Computed values

SevenNet-0 (machine-learned potential) run on Co2ZrSi2 (space group I4/mmm) finished: lowest ω_opt(Γ) (< 0 if imaginary) = 132.9 1/cm